Calculated properties

* Ta(NH2)F adsorbed on the N termination of epsilon-TaN(10-11): rev-vdW-DF2 net Bader charge on the adsorbate 0.53 e, work function change on adsorption (one adsorbate per 1.12 nm²) 0.03 eV, highest harmonic wavenumber of the adsorbate 3417 cm-1
* pseudomorphic Pt on bare cubic TaN(100): r²SCAN+rVV10 (remark: this method missed its lab check on wetting; depends on the slab's thickness, as the crystal is unstable; includes a change of the substrate itself; a soft, vacancy-free slab, unlike the real crystal; the slab's layers can slide, which moves energies by 0.2 eV) energy per atom to add monolayer 1 from the unstrained bulk metal (negative if it wets) -0.01 eV, energy per atom to add monolayer 2 from the unstrained bulk metal 0.78 eV, change in surface energy from the first monolayer, against the bulk metal -0.02 J/m², binding energy per atom of the first monolayer against free atoms (positive if bound) 6.12 eV
* the gas-phase dissociation Si(nPr)F2⁻ → SiF2 + nPr⁻: ωB97M-V//ωB97X-D3(BJ) (remark: not checked against measurements) dissociation energy at 0 K 3.30 eV
* Al3N4Y (space group Cm, no. 8), Ni_i, atomically ordered alloy, growth limit most favourable to defect formation, nickel chemical potential of 0 eV measured from the element: r²SCAN with HSE06 band edges (remark: a lower state may be missing; the defect may not keep this charge in a larger cell; an unsure finite-size correction; not checked against measurements) formation energy with Fermi level at valence band top (charge +4) -1.09 eV
* bare Ru(0001), band of the in-plane vibration of H bonded to three Ru (the lower in wavenumber of 2 such; one mode per cell) at the reacting site before the step OMe* + H* → MeOH (earlier: MeOH dissociates at a bond to H), 1.0 nm² cell: rev-vdW-DF2 (remark: not checked against measurements) infrared intensity (per cell, field normal to the surface) 0.0 km/mol
* amorphous MoO3 with 4.1 OH per nm² (a model of molybdenum's native oxide), reaction [C2H3O2]* + Hf(NMe2)4 → NMe2* + [C2H3O2]Hf(NMe2)3* (Hf(NMe2)4 = tetrakis(dimethylamido)hafnium) at a full inhibitor layer of acetic acid (bound by AcOH + OH* → C2H3O2* + H2O; 4.1 per nm²), 1.46 nm² cell: HSE06-D3(BJ)//r²SCAN+rVV10 (remark: not checked against measurements; a structure isn't fully relaxed; one patch of a glass that a learned potential made; the reference layer relaxed to a lower form) reaction energy (from the separated reactants to the adsorbed products) -0.84 eV
* Al0.25Ga0.75N/Si3N4 heterostructure formed on the polar surfaces of Al0.25Ga0.75N, mean line of the regular N atoms inside the amorphous Si3N4 in a stack: HSE06 ΔSCF (remark: one small model of the interface; includes this model's interface dipole) core-level N 1s binding-energy shift (relative to the mean line inside the Al0.25Ga0.75N) 0.16 eV
* Si–Si bond rupture in aqueous medium with HF2⁻ as the etching species (silicon represented by the cluster Si(SiH3)F2–SiH3), 3 extra explicit H2O, [etchant] = 1 M, associative alternative to the lowest pathway found: r²SCAN-D4/SMD//B3LYP-D4 (remark: this method missed its lab check; the vibrations don't confirm a saddle) Gibbs energy barrier at 25 °C (largest rise from the reactants or any minimum reached first) 55.8 kJ/mol
* amorphous InGaZnO4, O atom (bonded to 1 In, 1 Ga and 2 Zn at 1.86 to 2.24 Å), pristine structure from quench run 7: r²SCAN with semicore states (remark: such values missed their lab check; a learned potential made the glass; the sign means little, as η is near 1) quadrupole coupling C_Q of ¹⁷O -1.14 MHz
* perovskite SrTiO3 with 2 In for Ti and 1 O vacancy in 4 formula units, lowest arrangement found, stress-free, space group Cm: r²SCAN+rVV10 (remark: not checked against measurements) share of O in the valence band edge 0.97, share of In in the conduction band edge 0.43, share of O in the conduction band edge 0.37, share of Ti in the conduction band edge 0.11, share of Sr in the conduction band edge 0.09
* perovskite CaTiO3 with 1 substitutional Ca_Ti and 1 V_O in 8 formula units, lowest-energy configuration found, zero stress, space group P1, pseudocubic axes a ≤ b ≤ c, single-domain response at 0 K and constant strain: LDA (remark: the same calculation in r2SCAN+rVV10 missed its lab check; the cell is polar, so this may be a frozen ferroelectric's response; r2SCAN+rVV10 overestimates undoped CaTiO3's permittivity) permittivity between fields of ±1 MV/cm (along b) 100, polarization induced by 1 MV/cm (along b, in the stiffer sense) 7.44 μC/cm², energy density stored at 1 MV/cm (along b, in the stiffer sense) 3.54 J/cm³, polarization induced by 1 MV/cm (along b, in the softer sense) 10.10 μC/cm², energy density stored at 1 MV/cm (along b, in the softer sense) 5.30 J/cm³
* gas-phase reaction [GaCl2(OtBu)]2 → 2 GaCl2(OtBu): a collision-limit estimate on CCSD(T)//PBE0-D3(BJ) (remark: not checked against measurements) log10 of an upper bound on the high-pressure rate constant in s⁻¹ (200 °C) -6.8, log10 of an upper bound on the high-pressure rate constant in s⁻¹ (300 °C) -1.9, log10 of an upper bound on the high-pressure rate constant in s⁻¹ (400 °C) 1.5
* CF2 adsorbed on bare α-quartz SiO2(0001), closed by siloxane bridges, coverage 0.70 per nm², intact: rev-vdW-DF2//r²SCAN+rVV10 (remark: not checked against measurements) adsorption energy (negative if bound) -0.15 eV
* gaseous AlBr3(CO), name: tribromo(carbonyl)aluminium: ωB97M-V//ωB97X-D3(BJ) change in the cation's energy on relaxing from the neutral's geometry -0.58 eV, change in the anion's energy on relaxing from the neutral's geometry -1.15 eV
* alpha-Al2O3 (space group R-3c), Sb on Al's site, charge 0, atom: O with 3 Al at 1.81 to 1.91 Å, 1 Sb at 2.12 Å and 1 O at 2.32 Å, 2.1 Å from the defect: r2SCAN Bader charge of O (ground state) -1.60 e, change in the Bader charge of O (from the perfect crystal) 0.07 e
* single molybdenum adatom on Ta(110) whose surface layer is a quarter Co: RPBE (remark: the same calculation in r2SCAN+rVV10 missed its lab check on metal adatoms; the adatom is metastable, as it's lower once it enters or rearranges the surface; the slab's magnetism may be an artefact; the added element's arrangement is assumed) adsorption energy from the free atom (negative if bound) -4.888 eV
* cubic scandium oxide (space group Ia-3, no. 206), V_Sc-H_i associate, charge -2, on the Sc site with 6 O at 2.08 to 2.16 Å, atom: Sc with 6 O at 1.99 to 2.22 Å, 3.2 Å from the defect: HSE06 ΔSCF on r²SCAN geometries (remark: such values missed their lab check, which had only other elements) core-level Sc 2p binding-energy shift (relative to the same site in the perfect crystal) -0.91 eV, core-level Sc 2p binding-energy shift (relative to the mean over Sc's sites in the perfect crystal) -0.82 eV
* zinc-blende Si0.5Ge0.5 (space group F-43m, no. 216), H_i-O_i associate, an ordered alloy, charge +1, C1 symmetry, atom: the defect's O, with 1 H, 1 Si and 1 Ge as neighbours: r2SCAN (remark: further local modes may be missing) single-atom (Einstein) wavenumber (stiffest axis, with all other atoms held) 906 cm-1, single-atom (Einstein) wavenumber (middle axis, with all other atoms held) 699 cm-1, single-atom (Einstein) wavenumber (softest axis, with all other atoms held) 171 cm-1
* H2O(a) → OH(a) + H(a) on the Rh(111) surface with a preadsorbed oxygen density of 11.9 atoms/nm², slab cell with a surface area of 1.01 nm²: rev-vdW-DF2 O-H distance in the transition state (breaking bond) 1.67 Å, magnitude of the transition state's imaginary frequency (rigid slab) 529 cm-1, net Bader charge on the adsorbate in the transition state -0.24 e, zero-point correction to the forward barrier -0.20 eV
* SiCl3I* → SiCl3* + I* on the Si-terminated C54-TiSi2(111) surface: rev-vdW-DF2 (remark: this method missed its lab check) activation barrier from the adsorbed reactant 0.22 eV, energy of the transition state relative to the gas-phase reactant -0.25 eV
* surface reaction Rh(CH2CHCH2)(ads) + H(ads) → Rh(ads) + CH3CHCH2(ads) on RhAl(110), Al/Rh-terminated: r²SCAN+rVV10//rev-vdW-DF2 (remark: the same calculation in rev-vdW-DF2 missed its lab check; the saddle is only one stage's, and another may be higher; DFT didn't follow the whole path) activation barrier from the separately adsorbed reactants 0.78 eV
* slab model of the orthorhombic Pbcn HfO2 (010) surface (free-standing, 2 cation layers), hkl relative to a 4.9 Å × 5.7 Å × 5.2 Å cell, unpassivated: r²SCAN+rVV10 (remark: not checked against measurements) spacing between cation layers 1 and 2 (counted from the surface, mean of both faces) 2.706 Å
* Ag2Ba (space group P6/mmm, no. 191), geometry optimized at the r²SCAN level: r²SCAN + spin-orbit coupling + Boltzmann transport with a constant mean free path (remark: the same calculation in r2SCAN missed its lab check) ordinary weak-field Hall coefficient at 295 K (negative if electron-like) (field along a) -7.95 ×10⁻¹⁰ m³/C, ordinary weak-field Hall coefficient at 295 K (negative if electron-like) (field along c) -7.05 ×10⁻¹⁰ m³/C, ordinary weak-field Hall coefficient at 295 K (negative if electron-like) (averaged over directions) -7.65 ×10⁻¹⁰ m³/C
* reaction SiBr* → Br* + Si* on Mo/Si-terminated tetragonal MoSi2(110): RPBE//rev-vdW-DF2 (remark: not checked against measurements) reaction energy (each species adsorbed separately) -0.43 eV